| Formula | System | Method | Remark | Enthalpy of reaction at 298 K [eV] |
|---|---|---|---|---|
| reaction Ru(tmm)(CO)3(g) + 26/9 O3(g) → Ru(s) + 4 CO2(g) + 3 CO(g) + 7/3 H2(g) + 2/3 H2O(g) | tmm: trimethylenemethane | CCSD(T) with measured sublimation enthalpies | - | -21.74 |
| deposition of solid W from WBr5 vapor and 5/3 equiv of gaseous (CH3)2NNH2 with 5/3 CH3NCH2, 5/6 N2 and 5 HBr as gas-phase byproducts | - | ωB97M-V with measured sublimation enthalpies | this method missed its lab check | 0.05 |
| reaction Cu(hfac)(vtms)(g) + 18/5 H2O(g) → Cu(s) + vtms(g) + 14/5 CO2(g) + 11/10 C2H2(g) + 6 HF(g) | hfac: hexafluoroacetylacetonate, vtms: vinyltrimethylsilane, SiC5H12 | ωB97M(2) with measured sublimation enthalpies | the same calculation in ωB97M-V missed its lab check | 0.34 |
| the reaction 2 Ni(iPr-dad)2(g) + 3/2 [AlCl3]2(g) → Ni2Al3(s) + 8 CH3CCH(g) + 8 HCN(g) + 15/2 H2(g) + 9 HCl(g) | iPr-dad: 1,4-diisopropyl-1,4-diazabutadiene | ωB97M(2) with measured sublimation enthalpies and rev-vdW-DF2's formation energy of the solid | the same calculation in ωB97M-V missed its lab check | 35.36 |
| the reaction Pt(CH3)2(CO)2(g) + 5/2 O2(g) → Pt(s) + 2 CO2(g) + 2 CO(g) + 2 H2(g) + H2O(g) | - | CCSD(T) with measured sublimation enthalpies | - | -10.47 |
| the reaction NiCl2(g) + 2/3 NH3(g) → Ni(s) + 1/3 N2(g) + 2 HCl(g) | - | ωB97M-V with measured sublimation enthalpies | this method missed its lab check | -0.86 |
| reaction Rh(hfac)(CO)2(g) + AlH3(N(CH3)3)(g) → Rh(s) + AlH2(hfac)(g) + N(CH3)3(g) + 2 CO(g) + 1/2 H2(g) | hfac: hexafluoroacetylacetonate | ωB97M-V with measured sublimation enthalpies | this method missed its lab check | -0.93 |
| the reaction Sc(MeCp)3(g) + Si2Cl6(g) → ScSi(s) + 1/2 MeCpH(g) + 5/2 cyclo[C(CH2)CHCHCHCH](g) + SiCl4(g) + 2 HCl(g) | MeCpH: 1-methylcyclopentadiene | ωB97M(2) with measured sublimation enthalpies and rev-vdW-DF2's formation energy of the solid | the same calculation in ωB97M-V missed its lab check | 6.22 |
| reaction TiCl4(g) + 11/2 SiH4(g) → TiSi2(s) + 1/2 SiCl2(g) + 3 SiH3Cl(g) + 13/2 H2(g) | - | ωB97M(2) with measured sublimation enthalpies and rev-vdW-DF2's formation energy of the solid | the same calculation in ωB97M-V missed its lab check | -0.20 |